Calculated properties

monoclinic hafnia, (Sn_Hf–Sr_Hf) defect complex, minimum-energy configuration at every charge state by DFT (r2SCAN) (remark: not checked against measurements) → algebraically smallest eigenvalue of Pij, the elastic dipole tensor, in the -2 charge state with EF at the valence-band edge (positive if the crystal expands) 14.1 eV, intermediate principal double-force moment of the defect (elastic dipole, positive = expansive), charge -2, Fermi level at the top of the valence band 16.8 eV, largest principal value of the elastic dipole tensor in charge state -2 with the Fermi level at the VBM (positive for lattice expansion) 32.0 eV
alpha-Al2O3 (space group R-3c), C on O's site next to F on O's site, in its lowest form at each charge by DD-r2SCAN (remark: the pair may not be bound; the supercell may bias an open shell's anisotropy; not checked against measurements) → algebraically smallest eigenvalue of Pij, the elastic dipole tensor, in the +2 charge state with EF at the valence-band edge (positive if the crystal expands) 5.2 eV, intermediate principal double-force moment of the defect (elastic dipole, positive = expansive), charge +2, Fermi level at the top of the valence band 9.1 eV, largest principal value of the elastic dipole tensor in charge state +2 with the Fermi level at the VBM (positive for lattice expansion) 25.1 eV
4H-silicon carbide (space group P6_3mc, #186), (B_C–Mg_Si) defect complex, minimum-energy configuration at every charge state by DFT (r2SCAN) (remark: not checked against measurements) → algebraically smallest eigenvalue of Pij, the elastic dipole tensor, in the -2 charge state with EF at the valence-band edge (positive if the crystal expands) 14.8 eV, intermediate principal double-force moment of the defect (elastic dipole, positive = expansive), charge -2, Fermi level at the top of the valence band 19.0 eV, largest principal value of the elastic dipole tensor in charge state -2 with the Fermi level at the VBM (positive for lattice expansion) 19.0 eV
diamond cubic Si (space group Fd-3m), Pd on Si's site next to interstitial H, in its lowest form at each charge by DD-r2SCAN (remark: the spin is unsure) → algebraically smallest eigenvalue of Pij, the elastic dipole tensor, in the -1 charge state with EF at the valence-band edge (positive if the crystal expands) -10.5 eV, intermediate principal double-force moment of the defect (elastic dipole, positive = expansive), charge -1, Fermi level at the top of the valence band 3.5 eV, largest principal value of the elastic dipole tensor in charge state -1 with the Fermi level at the VBM (positive for lattice expansion) 7.3 eV